First-principles data

| Formula | Space group | Case | Functional | Remark | Result |
|---|---|---|---|---|---|
| ZrHf3C2S2 | P3m1, #156 | - | r2SCAN | - | resistivity ρ at 300 K 15 micro-ohm cm |
| Zn3MgSeTe2S | Pm, #6 | - | r2SCAN | without LO-TO splitting | highest optical phonon frequency at Γ 365 cm-1 |
| TlYSe2 | R-3m, #166 | - | r2SCAN | - | highest Γ-point phonon frequency of the simulation cell 197.6 cm-1 |
| TaNb2S6 | Cm | - | LDA | - | density of states N(E) averaged over approximately E_F ± 0.4 eV 0.688 states/eV per atom; ΔH_mix relative to TaS2 (R3m) and NbS2 (R3m) -0.545 meV atom⁻¹ |
| InHg2AgSe4 | I-42m, #121 | (001) in-plane biaxial strain of -1% | PBEsol | - | minimum optical phonon frequency ω_min at the Γ point (imaginary modes negative) 22.98 cm-1 |
| ZnPdLa2As2O2 | P-4m2, #115 | (110) in-plane biaxial strain of +2.4% | PBEsol+DMFT | - | calculated VBM–CBM gap 0.0 eV |
| phi-In2Ag | - | (001) in-plane biaxial strain of -1% | r2SCAN | - | minimum optical phonon frequency ω_min at the Γ point (imaginary modes negative) 46.73 cm-1 |
| InGaTa4C2 | P-6m2, #187 | - | r2SCAN+D3(BJ)-ATM+SOC | - | V/N 15 A^3/atom |